Computed values

At the r2SCAN+rVV10//rev-vdW-DF2 level, the reaction CH3C(C)O* + O* → CH2C(C)O* + OH* on Ru(10-15) (remark: not checked against measurements) shows a reaction energy (each species adsorbed separately) of 0.03 eV.
At the r2SCAN+rVV10//rev-vdW-DF2 level, AlF3(a) → AlF2(a) + F(a) on the Mo(110) facet (remark: this method puts whole depositions too far uphill) shows a reaction energy (each species adsorbed separately) of 0.45 eV.
According to HSE06-D3(BJ)//r2SCAN+rVV10, the reaction O-[C6H15Si]* + HfCp(NMe2)3 → O-Hf(C5H5)(NMe2)2* + [C6H15Si]NMe2 (HfCp(NMe2)3 = (cyclopentadienyl)tris(dimethylamido)hafnium) at a full inhibitor layer of butyl(dimethylamino)dimethylsilane (bound by SiMe2(nBu)(NMe2) + H* → SiC6H15* + C2H7N; 2.1 per nm²) on amorphous SiO2 with 4.1 OH per nm² (1.45 nm² cell) (remark: not checked against measurements; one patch of a glass that a learned potential made; the separated products may be too high; the slab has a lower form) has a reaction energy (from the separated reactants to the separated products) of -0.05 eV.
At the RPBE//rev-vdW-DF2 level, fluorine loss from adsorbed SiCl2F (SiCl2F* → SiCl2* + F*) on the Mo/Si-terminated (110) slab of tetragonal MoSi2 (remark: not checked against measurements) shows a reaction energy (each species adsorbed separately) of 0.37 eV.